DFT results

compound  space group  case  functional  result
Rh2IrTi3  P4/mmm  -  hybrid DFT (HSE06)  electronic DOS in a window of about ±0.4 eV centered on the Fermi energy 0.715 states/eV per atom
VTiTa3C5  R3m  point defect Zr_Ta (site 3 of 3), 1 out of 12  PET-OMAD-S (machine-learned potential)  substitution energy E_sub -0.49 eV
K2TeBr4I2  I4/m  point defect I_Te^{0}, 36-atom host supercell, chemical potentials taken from the elemental phases  DFT (r2SCAN)  formation energy 2.53 eV
CuRhHf4  P4/mmm  -  rev-vdW-DF2  electronic DOS in a window of about ±0.4 eV centered on the Fermi energy 0.695 states/eV per atom
In8N4P2SbAs  P1  -  PET-MAD-S 1.6 (machine-learned potential)  volume 21.5 Å³/atom
In3B3P5As  P3m1  -  DFT-LDA  electronic DOS in a window of about ±0.4 eV centered on the Fermi energy 0.141 states/eV per atom
BaO3  Aea2  (010)-oriented surface, 3.6 Å thick film  PET-OMat-S (machine-learned potential)  E_surf 0.43 J m⁻²
Ga2IrHf5  Fmmm  point defect Ir_Ga^{0}, cell size N_atoms = 32  HISS  electronic DOS in a window of about ±0.4 eV centered on the Fermi energy 0.682 states/eV per atom